Sn₆InZnCo₁₂MnZr₇ [No. 216], double counting: fixed, bands: r2scan, kelvin: 600 | r2SCAN+DMFT at 600 K with a fixed double counting, paramagnetic, with an assumed rate for phonons | paramagnetic DMFT Seebeck coefficient at 600 K -70 μV K⁻¹
Ga₈Fe₁₇V₇ [No. 107], double counting: fixed, bands: pbesol, kelvin: 600 | PBEsol+DMFT at 600 K with a fixed double counting, paramagnetic, with an assumed rate for phonons (remark: sensitive to the assumed scattering) | paramagnetic DMFT Seebeck coefficient at 600 K -19 μV K⁻¹
Al₁₀Fe₂₁Ta₉ [No. 123] | r2SCAN+DMFT at 600 K with a fixed double counting, paramagnetic, with an assumed rate for phonons (remark: sensitive to the assumed scattering) | paramagnetic DMFT Seebeck coefficient at 600 K -81 μV K⁻¹